Simulation summary

With RPBE, we obtain for Rb2S (Pnma) (remark: doubtful: it includes the strain energy of another functional's geometry) an E_form of -0.87 eV atom⁻¹. Experiment gives Rb2S (Fm-3m) a formation enthalpy of -83.2 kcal/mol (298 K). Calculations on the Sn_Zr^× defect in cubic Ba2ZrSnO6 (Fm-3m, No. 225) (pure-element reservoirs, 40-atom supercell) with DFT-PBE yield an E_f of 5.78 eV. With DFT (LDA), we obtain for the ThCr2Si2-type BaPd2As2(100) surface (I4/mmm, No. 139) (6.7 Å thick layer) a DOS near EF (about ±0.2 eV) of 0.541 states/eV per atom. Calculations on orthorhombic HfTiN (Cmmm, No. 65) with DFT-PBE yield a lowest Γ-point phonon frequency excluding acoustic modes (imaginary reported as negative) of 53.45 cm-1. With DFT-PBEsol, we obtain for the Co_Fe defect in cubic TiFe (Pm-3m, No. 221) (doped with 25% cobalt) an a-axis lattice constant of 2.926 Å, a ⟨dNN⟩ (dopant site, 8-fold coordination) of 2.534 Å and a ΔV_atom/V_atom of 0.537 %. With DFT-PBEsol, we obtain for the L12 FeNi3(111) surface (4.0 Å thick layer) an average nearest-neighbor distance of 2.386 Å, a film thickness t from the outermost nuclear positions of 1.950 Å and a shortest interatomic distance of 2.386 Å. With DFT-PBE, we obtain for orthorhombic Ga3P2As (Imm2, No. 44) a volume of 21.7 Å³/atom. With DFT-PBEsol, we obtain for the orthorhombic Ta2NbN3(010) surface (Imm2, No. 44) (9.0 Å thick layer) an average nearest-neighbor distance of 2.030 Å, a film thickness t from the outermost nuclear positions of 8.004 Å and a shortest interatomic distance of 1.964 Å.